{"formula": "hydrogen-passivated Si(100)-2×1 surface with a single H on every dimer atom", "case": "surface Si atom (bonded to H and 2 Si, and to O of the adsorbate; 0.1 Å above the adsorbate-free surface's top heavy atom) beside reacted SO2 (inserted into a surface Si-Si bond), 0.85 nm⁻² coverage", "xc": "PBEsol ΔSCF on r²SCAN+rVV10 geometries", "remark": "its lab check passed, but had no case like this; other products may be lower", "Si 2p3/2 XPS binding energy referred to the vacuum level of the surface before adsorption and calibrated to a single measured peak [eV]": 105.04, "XPS chemical shift of Si 2p3/2 from the substrate component [eV]": 1.05}
{"formula": "amorphous SiO2 with 4.1 Si-CH3 per nm²", "case": "Si atom (in a molecule with no bond to the surface; bonded to 3 O and C) of intact adsorbed (3-aminopropyl)triethoxysilane, coverage 0.69 per nm²", "xc": "r²SCAN ΔSCF on r²SCAN+rVV10 geometries", "remark": "its lab check passed, but had no case like this; one small patch, and a learned potential made the glass", "Si 2p3/2 XPS binding energy referred to the vacuum level of the surface before adsorption and calibrated to a single measured peak [eV]": 106.41, "XPS chemical shift of Si 2p3/2 from the substrate component [eV]": -1.68, "Si 2p3/2 XPS shift due to initial-state effects, measured from the substrate's own peak [eV]": -1.51, "final-state contribution to the Si 2p3/2 core-level shift relative to the substrate peak [eV]": -0.17}
{"formula": "pristine (0001) facet of β-phase Si3N4", "case": "surface Si atom (bonded to 3 N, and to Cl of the adsorbate; 0.3 Å below the adsorbate-free surface's top heavy atom; Si-N 1.61 to 1.77 Å, Si-adsorbate Cl 2.30 Å) beside intact adsorbed AlCl3, 0.67 nm⁻² coverage", "xc": "r²SCAN ΔSCF on r²SCAN+rVV10 geometries", "remark": "its lab check passed, but had no case like this; the surface is metastable, as it has a lower form; at best metastable, as a reacted form is lower", "Si 2p3/2 XPS binding energy referred to the vacuum level of the surface before adsorption and calibrated to a single measured peak [eV]": 107.30, "XPS chemical shift of Si 2p3/2 from the substrate component [eV]": 0.49, "Si 2p3/2 XPS shift due to initial-state effects, measured from the substrate's own peak [eV]": 0.53, "final-state contribution to the Si 2p3/2 core-level shift relative to the substrate peak [eV]": -0.04}
{"formula": "bare CoSi2(111), ending in a Si-Co-Si trilayer", "case": "surface Si atom (bonded to 3 Co, and to N of the adsorbate; 0.1 Å above the adsorbate-free surface's top heavy atom; one of 2 alike) beside intact adsorbed HfCp(NMe2)3, coverage 0.91 per nm²", "xc": "r²SCAN ΔSCF on r²SCAN+rVV10 geometries", "remark": "its lab check passed, but had no case like this", "binding energy E_b of the silicon 2p3/2 level with respect to the Fermi energy after calibration to one experimental line [eV]": 99.37, "XPS chemical shift of Si 2p3/2 from the substrate component [eV]": -0.02, "Si 2p3/2 XPS shift due to initial-state effects, measured from the substrate's own peak [eV]": -0.02, "final-state contribution to the Si 2p3/2 core-level shift relative to the substrate peak [eV]": 0.00}
{"formula": "bare NiSi(010), in the setting Pnma, whose b is the shortest axis", "case": "surface Si atom (bonded to 4 Ni and Si, and to C of the adsorbate; 0.2 Å above the adsorbate-free surface's top heavy atom) beside reacted Pt(MeCp)Me3 (split into C8H13Pt (on Si) and CH3 (on Si)), coverage 0.89 per nm²", "xc": "r²SCAN ΔSCF on r²SCAN+rVV10 geometries", "remark": "its lab check passed, but had no case like this; the thin slab distorts; the surface is metastable, as it has a lower form; other products may be lower", "binding energy E_b of the silicon 2p3/2 level with respect to the Fermi energy after calibration to one experimental line [eV]": 99.25, "XPS chemical shift of Si 2p3/2 from the substrate component [eV]": -0.32, "Si 2p3/2 XPS shift due to initial-state effects, measured from the substrate's own peak [eV]": -0.43, "final-state contribution to the Si 2p3/2 core-level shift relative to the substrate peak [eV]": 0.11}
{"formula": "hydroxylated α-Al2O3 (0001) facet with bridge-bonded OH at a surface concentration of 15.3/nm²", "case": "Si atom (in C4H12NSi; bonded to 2 H and N, and to O of the surface) of the adsorbed product of the step O-H* + SiH2(NEt2)2 → O-SiH2(NEt2)* + HNEt2, 0.73 nm⁻² coverage", "xc": "HSE06 ΔSCF on r²SCAN+rVV10 geometries", "remark": "its lab check passed, but had no case like this; the product may have lower forms", "Si 2p3/2 XPS binding energy referred to the vacuum level of the surface before adsorption and calibrated to a single measured peak [eV]": 105.55}
{"formula": "H/Si0.5Ge0.5(100)-(2×1) with two H per dimer, one on each atom", "case": "surface Si atom (bonded to H and 3 Ge; level with the surface's top heavy atom)", "xc": "HSE06 ΔSCF on r²SCAN+rVV10 geometries", "remark": "one random arrangement of the alloy", "Si 2p3/2 BE (vs. E_vac, one-point calibration to experiment) [eV]": 104.20, "XPS chemical shift of Si 2p3/2 from the substrate component [eV]": 0.20}